DFT results

PuHfF7 [P21] by r²SCAN -> net spin moment 0.56 μB/atom
C12H7Cl4NO2S [P-1] by r2SCAN+rVV10 -> V_zz at the N nucleus -9.61 ×10²¹ V/m², nitrogen electric field gradient (EFG) asymmetry parameter 0.38, N quadrupolar coupling constant C_Q (absolute value) 4.75 MHz, frequency of the uppermost N NQR line 4.02 MHz, V_zz at the S nucleus 4.35 ×10²¹ V/m², sulfur electric field gradient (EFG) asymmetry parameter 0.13
CrTi4Se8 [C2/m] by r²SCAN -> ⟨q_Bader⟩(Cr) 1.15 e, ⟨q_Bader⟩(Ti) 1.66 e, ⟨q_Bader⟩(Se) -0.97 e
Y3RhSe2 [Immm] by HSE06 -> calculated VBM–CBM gap 0.00 eV
CsYCo2Br8 [C2/m] by r2SCAN+U+rVV10 -> hull distance 78 meV per atom, density 3.96 g cm⁻³
K2Na4Fe2O5 [P42/mnm] by r2SCAN+U -> average electron effective mass 0.67 m₀
Ti4Ni2P3 [Amm2] by r²SCAN -> formation enthalpy -1.13 eV per atom
SrRh2Ga2B [P4/mmm] by r²SCAN -> rhodium site moment 0.13 μ_B
K3ErV2O8 [P-3m1] by HSE06 (remark: 4f levels left out) -> calculated direct band gap 5.10 eV
La2Pt3Sn [P63/mmc] by r²SCAN -> lanthanum 5d density of states at the Fermi energy per eV per lanthanum atom 0.44, lanthanum 4f density of states at the Fermi energy per eV per lanthanum atom 0.084, platinum 5d density of states at the Fermi energy per eV per platinum atom 0.83, tin 5s density of states at the Fermi energy per eV per tin atom 0.019, tin 5p density of states at the Fermi energy per eV per tin atom 0.76
Sc8C3S4F [R-3m] by r²SCAN -> ⟨q_Bader⟩(Sc) 1.70 e, ⟨q_Bader⟩(C) -2.26 e, ⟨q_Bader⟩(S) -1.48 e, ⟨q_Bader⟩(F) -0.92 e
Ca3PdAl3Ge2 [P-62m] by r²SCAN -> Drude plasma frequency 3.36 eV, Fermi-surface rms average of v_F 5.11 ×10⁵ m/s, ρλ 25.4 ×10⁻¹⁶ Ω m², lowest free-carrier plasma energy 2.87 eV, max. plasma freq. 3.57 eV, best-axis ρλ 23.7 ×10⁻¹⁶ Ω m²